Simulation summary

the study of a defect in HSE06 (with r²SCAN's lattice and size correction) run on scheelite-type SrWO₄, Y incorporated on the Sr sublattice (Y_{Sr}) finished: HSE06 donor ionization energy = 0.99 eV, deepest defect energy level above the VBM or below the CBM, whichever is closer (DFT-HSE06) = 0.99 eV
DFT (r2SCAN) run on CuInSnSe4 (I-4), (100) surface finished: ionization energy = 5.63 eV
a hydrogen-like model (on r²SCAN+rVV10's band mass) run on rhombohedral Sb₂Te₃ (R3̄m), Zn incorporated on the Sb sublattice (Zn_{Sb}) (remark: a hydrogen-like estimate) finished: acceptor energy level EA measured from the top of the valence band = 0.00 eV, deepest defect level measured from the nearest band edge = 0.00 eV
B3LYP run on tetragonal PbTiO₃ finished: total magnetic moment per atom = 0.00 μB per atom
DFT (r2SCAN) run on Ag2SiS3 (Cmc21), neutral Ag vacancy finished: change in net magnetic moment per vacancy = 0.00 μ_B
hybrid DFT (HSE06) run on rhombohedral Ca₃In₂Cl₈ (R3̄m) finished: computed energy gap = 4.77 eV
DFT (r2SCAN) run on (103̄)-oriented monoclinic Rh₇In₃ surface (P2₁/m) finished: surface energy σ = 1.61 J/m2
r²SCAN+U run on (101̄)-oriented monoclinic Ti₂VO₅ surface (C2/c), on: cation finished: E_ads(CH₃) on a metal or metalloid ion = -0.10 eV
DFT (r2SCAN) run on orthorhombic SrCu₂GeSe₄ (Ama2) finished: computed smallest valence-to-conduction band separation at the same k-point = 1.07 eV, computed SOC-corrected band gap = 0.92 eV
DFT (r2SCAN) run on tetragonal Ta₅Pd₂ (I4/mmm) finished: modulus of rigidity = 74 GPa, E = 198 GPa
DFT (r2SCAN) run on hexagonal Hf₂ZnAl₃ (P6₃/mmc) finished: ΔEf = -0.48 eV per atom
DFT (r2SCAN) run on (041)-oriented orthorhombic LaAu₄Ge₂ surface (Cmmm) finished: vacuum work function = 4.23 eV
DFT (r2SCAN) run on (101)-oriented orthorhombic SrMgPd surface (Pnma) finished: vacuum work function = 2.62 eV
DFT (r2SCAN) run on (012)-oriented monoclinic Lu₇Y₈CoO₁₆(O₂)₈ surface (Cm) finished: surface energy σ = 0.96 J/m2
r²SCAN+rVV10 run on CsRu2S2 (I4/mmm) finished: cell volume per atom = 21.2 Å^3/atom
r²SCAN+rVV10 run on trigonal LaCuCdAs₂ (P3m1) finished: modulus of rigidity = 20 GPa, E = 54 GPa